First-principles data

Task: estimate the transition-state theory on RPBE//r2SCAN+rVV10 result for the reaction N-AlMe(NH2)* + NH3 → N-Al(NH2)2* + CH4 (co-reactant's ligand exchange; following N-H* + AlMe3 → N-AlMe2* + CH4 and then N-AlMe2* + NH3 → N-AlMe(NH2)* + CH4; the grafted Al is bonded to one N and two NH2 of the surface) on β-Si₃N₄(0001) functionalized with 6.0 NH₂ and 6.0 NH per square nanometer (periodic cell with a 1.50 nm² cross section) (remark: r2SCAN+rVV10 missed its lab check on barriers).
Answer: log10 of the rate of crossing the barrier in s⁻¹ (from the gas at 1 Torr, per free site, 100 °C) -16.8, log10 of the rate of crossing the barrier in s⁻¹ (from the gas at 1 Torr, per free site, 200 °C) -12.7, log10 of the rate of crossing the barrier in s⁻¹ (from the gas at 1 Torr, per free site, 300 °C) -10.0 and log10 of the rate of crossing the barrier in s⁻¹ (from the gas at 1 Torr, per free site, 400 °C) -8.0

Q: What does RPBE on rescaled r2SCAN geometries give for cleavage fracture on a (100) plane decorated with Si_Mo substitutional defects in molybdenum (Im-3m) (Si coverage 2.52 atoms nm⁻² or 1 per 4 primitive 1×1 cells, no net cell charge, cleavage through a 1.58 Å interlayer gap) (remark: the same calculation in r2SCAN missed its lab check; may be of another magnetic state)?
A: The change in the relaxed work of separation per Si atom (its segregation energy from the crystal to the new surface, negative if it embrittles) is -1.23 eV and the relative change in the relaxed work of separation (from the pure crystal's) is -8.2 %.

Q: What does HSE06-D3(BJ)//r2SCAN+rVV10 give for the etch step (*O)2SiF2 + F(g) → (*O)SiF3 + *O• (F• breaking the Si-O back bond, from the Si side) on F-covered amorphous SiO₂ (4.1 F atoms/nm²) (initial bond lengths at one Si site: Si–F 1.56 and 1.58 Å, Si–O 1.60 and 1.61 Å, cell area 1.45 nm²) (remark: not checked against measurements; one patch of a glass that a learned potential made; one site of one small amorphous model; the surface is metastable, as it has a lower form)?
A: The adsorption energy before reaction (negative if bound) is -0.16 eV, the reaction energy (from the separated reactants to the product) is -0.33 eV and the reaction energy (from the separated reactants to the product, at the best site found) is -0.76 eV.

Q: What does PBEsol + non-self-consistent spin-orbit coupling on rescaled r2SCAN geometries give for an unsupported 1.17-nm-thick nanosheet with (001) faces, made of tantalum arsenide (I4₁md) (8 atomic planes, different top and bottom terminations (top: Ta), ordered array of 8.4 O adatoms per nm² on the upper surface, at 300 K, current flow in the poorer-conducting in-plane ⟨100⟩ direction) (remark: not checked against measurements)?
A: The ballistic conductance per width (Fermi level shifted by -0.2 eV) is 6.03 G₀/nm, the ballistic conductance per width (Fermi level shifted by -0.1 eV) is 5.45 G₀/nm, the ballistic conductance per width (Fermi level shifted by +0.1 eV) is 3.69 G₀/nm and the ballistic conductance per width (Fermi level shifted by +0.2 eV) is 3.64 G₀/nm.

Task: estimate the HSE06 result for a nearest-neighbor La_Zr–V_O pair in zircon-type ZrSiO₄ (charge 0, spin 1/2, about Cs symmetry, nucleus: O with 1 Si at 1.61 Å, 1 Zr at 2.18 Å and 1 La at 2.31 Å, 5.7 Å from the atom with the most spin) (remark: this charge is never the stable one).
Answer: isotropic ¹⁷O hyperfine coupling a -6.03 MHz, axial ¹⁷O hyperfine coupling b (A∥ = a + 2b) -0.71 MHz, quadrupole coupling eQVzz/h of ¹⁷O -2.81 MHz, field-gradient asymmetry η 0.48, net spin on the atom (in its Voronoi cell) 0.004 electrons and net s spin on the atom (in its PAW sphere) 0.001 electrons

Task: estimate the ωB97X-D3(BJ) result for gaseous Hf(CH3O)(MeCp)(CH3)(NH2).
Answer: dipole moment 1.83 D

Q: What does binary-encounter-Bethe (BEB) theory on Hartree-Fock orbitals with an ωB97M-V threshold give for gaseous ZnMe(NC4H8) (name: methyl(pyrrolidino)zinc) (remark: this method missed its lab check)?
A: The peak total electron-impact ionization cross section is 18.0 Å².

Task: estimate the r2SCAN with semicore states result for an O atom (bonded to 2 Ga and 1 Zn at 1.80 to 1.97 Å) in amorphous ternary oxide containing gallium and zinc in a mole ratio of 2 to 1 (pristine structure from quench run 7) (remark: such values missed their lab check; a learned potential made the glass).
Answer: quadrupole coupling C_Q of ¹⁷O 4.97 MHz

Task: estimate the PBEsol ΔSCF on r2SCAN geometries result for a nearest-neighbor Ge_Zr–Hf_Zr pair in monoclinic zirconia (charge 0, atom: O with 1 Ge at 1.86 Å, 1 Zr at 2.08 Å and 1 Hf at 2.17 Å, 1.9 Å from the defect) (remark: such values missed their lab check).
Answer: core-level O 1s binding-energy shift (relative to the same site in the perfect crystal) 0.30 eV and core-level O 1s binding-energy shift (relative to the mean over O's sites in the perfect crystal) 0.07 eV

Q: What does LAK on r2SCAN+rVV10 geometries give for 2H-WS₂:Se (P63/mmc, 6.25% S-site substitution, [Se] = 2.3×10²¹ cm⁻³) (neutral dopants periodically arranged in the layered bulk, cell fixed to the undoped r2SCAN+rVV10 one, spin-orbit interaction omitted) (remark: not checked against measurements)?
A: The shift of the valence band edge on doping (aligned at the host's cores) is 0.002 eV, the spectral weight kept by the valence band edge is 100 %, the share of the valence band edge on Se is 1.5 %, the shift of the conduction band edge on doping (aligned at the host's cores) is -0.020 eV, the spectral weight kept by the conduction band edge is 99 % and the share of the conduction band edge on Se is 3.3 %.

Q: What does r2SCAN give for a Ga atom (bonded to 4 O; 2.60 Å from the defect) at interstitial H (charge -1; as a hydroxyl; nearest metals Zn at 2.4 Å, Ga at 2.5 Å, Ga at 2.6 Å, Zn at 2.6 Å and Ga at 2.9 Å) in amorphous ternary oxide containing gallium and zinc in a mole ratio of 1 to 1 (remark: such values missed their lab check; a learned potential made the glass; metals trap two of the electrons)?
A: The quadrupole coupling C_Q of ⁷¹Ga is 18.8 MHz and the field-gradient asymmetry η is 0.40.

Q: What does harmonic transition-state theory on rev-vdW-DF2 give for RuCl₄(ads) → RuCl₃(ads) + Cl(ads) on Ru(0001) at a C₂H₅ precoverage of 4.9 nm⁻² (simulation cell of 1.02 nm² in the surface plane) (remark: this method missed its lab check on clean surfaces' barriers; the layer has a lower arrangement that the search missed; the barrier may be too high, as the path starts above the reactants' lowest state; the layer rearranges into a higher form than its reference, and a lower one may exist; the search may have missed a lower arrangement of the layer; any barrier to entering the layer is left out; may be too fast, as any rise to the separated fragments isn't counted)?
A: The log10 of the reaction probability per collision from the gas (300 °C, if the layer doesn't block it) is 0.0.

Task: estimate the rev-vdW-DF2 result for the reaction Al(CH3)2I* → Al(CH3)2* + I* on Al-terminated D023-ZrAl3(110) (remark: this method missed its lab check).
Answer: activation barrier from the adsorbed reactant 0.06 eV and energy of the transition state relative to the gas-phase reactant -1.43 eV

Q: What does HSE06 give for a Co_Ge center in ordered GeSe₀.₇₅S₀.₂₅ (P-1) (ordered alloy, Wyckoff position 2i with 1 S and 2 Se neighbors at an average distance of 2.53 Å) (remark: this method missed its lab check)?
A: The highest stable charge is 0.00 e and the lowest stable charge is -1 e.

Task: estimate the r2SCAN result for cobalt aluminide (Pm-3m) (stretched along [221], otherwise unconstrained) (remark: run without spin, though a magnetic state lies lower at the highest stress; past the first instability in r2SCAN).
Answer: transverse strain (perpendicular to the load and to [1-10], at 17.5% tensile strain) -3.8 %, transverse strain (perpendicular to the load and to [1-10], at 20% tensile strain) -4.4 %, transverse strain (perpendicular to the load and to [1-10], at 22.5% tensile strain) -4.9 %, transverse strain (perpendicular to the load and to [1-10], at 25% tensile strain) -5.5 %, transverse strain (perpendicular to the load and to [1-10], at 27.5% tensile strain) -6.2 % and transverse strain (perpendicular to the load and to [1-10], at 30% tensile strain) -6.9 %

Q: What does PBE0-D3(BJ) on r2SCAN+rVV10 geometries give for one N2 molecule in SiOₓ (amorphous, x = 1.5, cell formula Si₄₄O₆₆) (most favorable site in one cell, center to nearest glass atom 3.29 Å before insertion, shortest contact after insertion 3.18 Å for N–O) (remark: not checked against measurements; the glass is a bond-switching model)?
A: The solution energy (from the free gas, negative if bound) is -0.33 eV.